First-principles data

Compound, Space group, System, experimental value, Method, Remark, Result
TaTi, No. 129, "SL with (m, n) = (2, 2)", -, DFT-r2SCAN, -, density 10.74 g/cm³; mean distance to the nearest neighbour 2.822 Å; lattice constant a 3.300 Å; lattice constant c 6.501 Å; mean distance from Ta to its 8 nearest neighbours 2.822 Å; mean distance from Ti to its 8 nearest neighbours 2.865 Å
wolframite-type MnMoO4, P2/c, -, "MnMoO4 (α, C2/m): density 4.02 g/cm³", DFT-r2SCAN, not the ground state, density 5.283 g/cm³; mean distance to the nearest neighbour 1.873 Å; lattice constant a 4.757 Å; lattice constant b 5.731 Å; lattice constant c 4.955 Å; β of the conventional cell 90.58 °